First-principles data

Crystal; Space group; Case; Functional; Result
hexagonal C2SiTi; P63mc; +3% isotropic strain within the (0001) plane; DFT-LDA; CBM effective mass 0.42 m0
tetragonal Al2Bi3In; I-4m2; -; GGA-PBEsol; ΔHf 0.10 eV per atom
tetragonal Al2CaO6Zr; P4/mmm; -; GGA-PBEsol; ΔHf -3.03 eV per atom
SnGe2Pb2; R3m; -; PET-OMAD-S (machine-learned potential); incompressibility 39 GPa
cubic BiCs2F6Rb; Fm-3m; -; AM05; CBM effective mass 1.20 m0
orthorhombic HfMoO5; Pmn21; under uniaxial strain of -1.2% in the [010] direction; GGA-PBE; volume 14.4 Å³ per atom
trigonal C4Ge2Sn3Ta3; P3m1; -; r²SCAN; N(E) within ~0.4 eV of EF 0.452 states/eV per atom
monoclinic Co3Fe2Ni; Cm; +1.5% isotropic strain within the (100) plane; GGA-PBE; net spin moment 1.84 Bohr magnetons per atom
Mg2LaTaO6; R-3; -; MACE-MPA-0+D3(BJ) (machine-learned potential); lowest zone-center optical phonon frequency (negative if imaginary) 68.30 cm-1
monoclinic As4CdMg4Zn; Pm; -; GGA-PBEsol; hole effective mass mh* harmonically averaged over directions 0.345 m0
tetragonal MnO3Sb; P4mm; -; rev-vdW-DF2; highest spin moment of any atom 3.270 μ_B
monoclinic CoNi3Si4; Pm; uniaxial [010] strain of +3%, laterally clamped; GGA-PBE; "mean NN distance 2.294 angstrom; shortest bond length from Co to its first coordination sphere 2.278 angstrom; distance from cobalt to the furthest atom in its first coordination sphere 2.381 angstrom"